Simulation summary

r2SCAN+rVV10 run on Ge(100)-(2×1), with one I on each dimer atom, etch step (*Ge)2(*GeI)GeI + H2O(g) → (*Ge)2(*GeI)Ge(OH) + HI(g) (H2O replacing I), 1.28 nm² cell (remark: this method missed its lab check on barriers) finished: forward barrier from the adsorbed state = 1.10 eV, ΔE‡ measured from the separated reactants = 0.78 eV, reverse activation barrier with respect to the adsorbed final state = 0.46 eV, effective barrier (largest energy rise from an earlier to a later state along the pathway, including desorption) = 1.10 eV
RPBE//r2SCAN+rVV10 run on β-Si3N4(0001) surface with 6.0 NH2 groups and 6.0 NH groups per nm², etch step (*N)Si(OH)3 + H2O(g) → *NH + Si(OH)4(g) (H2O breaking the last Si-N back bond, with a neighbouring group of the surface as the proton's relay; once the site has reacted with 2 H2O), 1.50 nm² cell (remark: r2SCAN+rVV10 missed its lab check on barriers; a lower path may exist) finished: forward barrier from the adsorbed state = 1.40 eV, ΔE‡ measured from the separated reactants = 1.13 eV, reverse activation barrier with respect to the adsorbed final state = 2.19 eV
rev-vdW-DF2//r2SCAN+rVV10 run on α-cristobalite SiO2(101) with 4.9 single silanols per nm², reaction O-TaCl4* + AlHMe2 → O-TaHCl3* + AlMe2Cl (ligand swap with a co-reactant; following O-H* + TaCl5 → O-TaCl4* + HCl; the grafted Ta is bonded to one O and one OH of the surface), 1.63 nm² cell (remark: not checked against measurements; the saddle may be that of another motion) finished: E_a (relative to the adsorbed state) = 0.53 eV, apparent barrier referenced to separated reactants = -0.71 eV, E_b,rev referenced to the adsorbed products = 0.74 eV, overall reaction barrier, maximum energy rise from any state to a subsequent state, including product desorption = 1.17 eV
RPBE//r2SCAN+rVV10 run on fluorinated α-phase Al2O3(0001) with 15.3 F per square nanometre, ligand transfer F* + AlCl(CH3)2 → CH3* + AlFCl(CH3), which hands CH3 to a top Al atom (originally bonded to 3 O and 3 F; already with 1 CH3 in place of as many F), 1.37 nm² cell (remark: r2SCAN+rVV10 missed its lab check on barriers; a lower path may exist; a surface atom is also pulled from its site; other bonds change too) finished: activation energy E_a, referenced to the adsorbed state = 1.55 eV, energy of the TS referenced to the separated reactants = 1.79 eV, reverse barrier height referenced to the adsorbed products = 1.37 eV